Calculated properties

At the r2SCAN molecular dynamics level, one impact of a neutral 25 eV Ar atom on Si0.5Ge0.5(100)-(2×1), with one Cl on each dimer atom (incident along the normal, aimed at a point 0.1 Å from the middle of the widest gap between the top atoms, on a line that passes 1.85 Å from Ge 1.2 Å below the top and 0.23 Å from Ge 2.5 Å below the top, slab at 0 K, depths below the host's highest atom, negative above it) (remark: one trajectory, not a mean) shows a shortest projectile–atom distance in the 37.1 fs snapshot of 2.68 angstrom, a shortest projectile–atom distance in the 43.3 fs snapshot of 2.32 angstrom, a shortest projectile–atom distance in the 57.2 fs snapshot of 1.60 angstrom, a shortest projectile–atom distance in the 70.1 fs snapshot of 2.22 angstrom, a shortest projectile–atom distance in the 129.8 fs snapshot of 3.13 angstrom and a shortest projectile–atom distance in the 183.8 fs snapshot of 3.03 angstrom.
At the r2SCAN on r2SCAN+rVV10 geometries level, an O atom (in CO2; bonded to C; accepting 2 H bonds from N) of reacted CO2 (turned into CH2NO2 (with NH2 from the slab, on Si)) on NH₂/NH-terminated a-Si₃N₄ (4.3 NH₂ nm⁻², 4.3 NH nm⁻²) (surface coverage 0.86 nm⁻²) (remark: one small patch, and a learned potential made the glass; the surface is metastable, as it has a lower form; other products may be lower) shows a Bader atomic charge q(O) in the electronic ground state of -1.23 e, an O Bader charge (core-hole state, incl. hole charge) of -0.68 e and an increase in the adsorbate's Bader electron population with the core hole (an overestimate of the charge transfer) of 0.35.
According to harmonic transition-state theory on r2SCAN+rVV10//rev-vdW-DF2, loss of a C atom from CNH* to the Mo(110) surface, leaving NH* + C* (remark: the same calculation in rev-vdW-DF2 missed its lab check on barriers) has a log₁₀ of the forward rate constant kf (s⁻¹) at 200 °C of 2.9, a log₁₀ of the forward rate constant kf (s⁻¹) at 300 °C of 4.7, a log₁₀ of the forward rate constant kf (s⁻¹) at 400 °C of 6.0 and a common logarithm of the rate constant of the back reaction in s⁻¹ per site, at 300 °C and unit coverages of -5.7.
According to rev-vdW-DF2, SiClI₃ adsorbed on C54-TiSi₂(111) with Si termination has a change in zero-point energy upon adsorption of 0.01 eV, a Bader charge on the adsorbate (net) of -0.08 e, a work function change upon adsorption at one adsorbate per 1.36 nm² of -0.15 eV and a highest harmonic vibrational frequency of the adsorbate of 526 cm-1.
At the ωB97M-V//ωB97X-D3(BJ) level, the gas-phase dissociative electron attachment e⁻ + Te(SiMe3)F → TeF + SiMe3⁻ (remark: not checked against measurements) shows a minimum energy thermochemically required for the reaction at 0 K of 1.95 eV.
According to HSE06 on r2SCAN geometries, an In atom (bonded to 6 O; 3.94 Å from the defect) at interstitial H (charge -1; as H on metal; nearest metals In at 1.9 Å, In at 2.0 Å, Zn at 3.1 Å, Zn at 3.2 Å and In at 3.3 Å) in amorphous In-Ga-Zn oxide (In:Ga:Zn = 2:1:2) (remark: such values missed their lab check, which had only other elements; a learned potential made the glass; the structure isn't a minimum in HSE06; usually not the lowest form at this charge) has a C_Q (e²qQ/h) of ¹¹⁵In of -224 MHz.
At the transition-state theory on HSE06-D3(BJ)//r2SCAN+rVV10 level, the reaction OH* + EtSH → SEt* + H2O (EtSH = ethanethiol) on amorphous HfO2 with 6.7 OH per nm² (1.19 nm² cell, gas at 10 Pa) (remark: r2SCAN+rVV10 missed its lab check on sticking probabilities; an approximate top, which may be no true saddle; one patch of a glass that a learned potential made) shows a log10(r_net / s⁻¹) per site at 150 °C, competing reactions neglected of 4.2, a log10(r_net / s⁻¹) per site at 250 °C, competing reactions neglected of 4.1, a log10(r_net / s⁻¹) per site at 350 °C, competing reactions neglected of 3.9 and a log10(r_net / s⁻¹) per site at 450 °C, competing reactions neglected of 3.7.
According to transition-state theory on ωB97M-V//PBE0-D3(BJ), the gas-phase reaction Zr(NEtMe)4 → Zr(NHMe)(NEtMe)3 + C2H4 (remark: not checked against measurements) has a log10(k∞/s⁻¹) at 200 °C of -16.5, a log10(k∞/s⁻¹) at 300 °C of -11.3 and a log10(k∞/s⁻¹) at 400 °C of -7.6.
According to PBEsol, the band of the symmetric As-Cl stretch of Cl bonded to As (one mode per cell) at the reacting site after the step AsCl3(g) → AsCl2* + Cl* (at the two atoms of one dimer (bare Si and bare Si)) on otherwise chlorine-saturated 2×1 silicon (001) surface (computational cell 2.4 nm² in area) (remark: not checked against measurements; the product may have lower forms; rough, from few k-points) has an infrared intensity per cell, sum of the two in-plane polarizations of 12 km/mol.
At the PBE0-D3(BJ) on r2SCAN+rVV10 geometries level, the reaction Si-O + HF → Si-F + H-O of one molecule with one Si-O bond in amorphous phosphosilicate with a 1:8 phosphorus-to-silicon atom ratio (represented by Si₃₂P₄O₇₄) (a single typical 1.61 Å bond between the attacked Si (bound to 4 O) and the leaving O (bound to 2 Si, bond angle 162°)) (remark: the glass is a bond-switching model; a higher saddle may lie on the way) shows a theoretical Eg (Γ point, TS) of 7.78 eV.
At the r2SCAN level, a Zn atom (neighbours O at 1.86, 1.88 and 2.00 Å; nearest metal Zn at 3.00 Å; 1.99 Å from the defect) at an O vacancy (charge +1; the missing O was bonded to 2 In and 2 Zn; nearest metals Zn at 2.0 Å, In at 2.1 Å, In at 2.3 Å, Zn at 2.5 Å and In at 3.2 Å) in a-InGaZnO (In:Ga:Zn = 1:1:2) (remark: a learned potential made the glass; this form is never the stable one in HSE06) shows a s contribution to the local spin moment in the PAW sphere of 0.009 electrons, a p-electron spin moment of the atom within its PAW sphere of 0.017 electrons and a spin-up minus spin-down d occupation in the atom's PAW sphere of 0.013 electrons.
According to HSE06 on r2SCAN geometries, an O atom (bonded to 3 In and 1 Zn; 2.37 Å from the defect) at interstitial H (charge +1; as a hydroxyl; nearest metals In at 2.6 Å, In at 2.6 Å, In at 2.7 Å, In at 3.1 Å and In at 3.3 Å) in a-InGaZnO (In:Ga:Zn = 3:1:2) (remark: such values missed their lab check; a learned potential made the glass) has a ¹⁷O C_Q of -2.69 MHz.